Computed values

Calculations on Bi_Si in tetragonal ditantalum silicide (I4/mcm) (substituted fraction x = 1/8) with r²SCAN yield an a of 6.220 Å, a cell length c of 5.142 Å, an average bond length at the dopant site (10 nearest neighbors) of 2.765 Å and a relative change in mean atomic volume of 3.550 %.
With r²SCAN, we obtain for Ca substituting for La in BaLaCuSe3 (Pnma) (1 in 8) an a of 11.27 Å, a length of lattice vector b of 4.283 Å, a cell length c of 13.93 Å, an average bond length at the dopant site (6 nearest neighbors) of 2.965 Å and a relative change in mean atomic volume of -0.491 %.
With r²SCAN, we obtain for monoclinic In4Ni3 (C2/m) an a of 12.31 Å, a length of lattice vector b of 4.143 Å, a cell length c of 5.172 Å, a density ρ of 8.430 g/cm3, an average nearest-neighbor distance of 2.593 Å and a β angle of the conventional unit cell of 108.4 degrees.
Calculations on Li2O (Fm-3m) with HSE06 yield an a of 4.567 Å. Experiment gives it a = 4.63 Å (cF12).
With r²SCAN, we obtain for Ti_Ca (next to 3 Ca, 1 Mg and 12 Pd) in rhombohedral Pd8MgCa3 (R3m) (substituted fraction x = 1/12) an a of 5.358 Å, a cell length c of 26.41 Å, an average bond length at the dopant site (16 nearest neighbors) of 3.222 Å and a relative change in mean atomic volume of -0.467 %.
With r²SCAN, we obtain for Ag substituting for Hg in HgZnO2 (I-42d) (1 in 8) an a of 5.044 Å, a cell length c of 9.009 Å, an average bond length at the dopant site (4 nearest neighbors) of 2.234 Å and a relative change in mean atomic volume of -1.137 %.
With r²SCAN, we obtain for Cu_Mg in trigonal MgCa2O3 (P-3m1) (substituted fraction x = 1/4) an a of 3.263 Å, a cell length c of 7.953 Å, an average bond length at the dopant site (6 nearest neighbors) of 2.240 Å and a relative change in mean atomic volume of -0.210 %.
With r²SCAN, we obtain for orthorhombic Ni4PdFe3 (Pmma) an a of 8.278 Å, a length of lattice vector b of 5.120 Å and a cell length c of 4.391 Å.
Calculations on Zr12NiSi11 (Imm2) with r²SCAN yield an a of 7.487 Å, a length of lattice vector b of 11.36 Å and a cell length c of 9.950 Å.
Calculations on Bi_Si (5-fold site) in tetragonal Cu4CaSi3 (P4/mmm) (substituted fraction x = 1/12) with r²SCAN yield an a of 4.062 Å, a cell length c of 7.600 Å, an average bond length at the dopant site (5 nearest neighbors) of 2.738 Å and a relative change in mean atomic volume of 3.553 %.
With r²SCAN, we obtain for tetragonal TiZr2C3 (I4/mmm) an a of 3.262 Å and a cell length c of 13.75 Å.
With HSE06, we obtain for W substituting for Ge in thortveitite-type Sc2Ge2O7 (C2/m) (1 in 6) an a of 6.534 Å, a length of lattice vector b of 8.754 Å, a cell length c of 5.006 Å, an average bond length at the dopant site (4 nearest neighbors) of 1.903 Å and a relative change in mean atomic volume of 1.946 %.